Computed values

r2SCAN+rVV10 run on BiI3-type ErI3 finished: formation energy per atom = -1.60 eV per atom [lab value: formation enthalpy -586.2 kJ/mol (298 K)]
r²SCAN run on LiMn2AsS (P4/nmm) finished: formation energy per atom = -0.84 eV per atom
GGA-PBE run on Ta3Fe3B2C (P-62m, No. 189) finished: formation energy per atom = -0.47 eV per atom
r2SCAN+rVV10 run on FeCrO2(OH)2 (Pm, No. 6) finished: formation energy per atom = -1.73 eV per atom
r2SCAN+U run on TlFeCrF6 (thallium iron chromium fluoride) (P42/mmc, No. 131) finished: formation energy per atom = -2.62 eV per atom
r²SCAN run on Mo-Os-Ir compound MoOsIr (P2/m, No. 10) finished: formation energy per atom = -0.21 eV per atom
r²SCAN run on K2PtS2 (potassium platinum sulfide) (Immm, No. 71) finished: formation energy per atom = -1.11 eV per atom
r2SCAN+U run on V2AsF3 (I4/mmm, No. 139) finished: formation energy per atom = -1.79 eV per atom
r2SCANh run on SrAcCuH6 (strontium actinium copper hydride) (I4mm, No. 107) finished: formation energy per atom = -0.53 eV per atom
HSE run on LiAlTe2 (I-42d) finished: formation energy per atom = -0.86 eV per atom
r²SCAN run on K2BN2 (I4/mmm, No. 139) finished: formation energy per atom = -0.40 eV per atom
HSE run on B-Ta2O5 (C2/c, No. 15) finished: formation energy per atom = -2.93 eV per atom [lab value: Ta2O5 (phase not stated): formation enthalpy -2090.9 kJ/mol (298 K)]